Calculated properties

C12H21NO2 in Cc by r2SCAN+rVV10 shifted to the HSE06 gap => refractive index at long wavelengths 1.61, electronic permittivity 2.59, refractive index at 589 nm 1.62, birefringence at long wavelengths 0.071, birefringence at 589 nm 0.074, Abbe number 68
BGaLi2S4 in I-4 by r2SCAN shifted to the HSE06 gap => refractive index at long wavelengths 2.21, electronic permittivity 4.90, refractive index at 589 nm 2.29, birefringence at long wavelengths 0.009, birefringence at 589 nm 0.015, Abbe number 23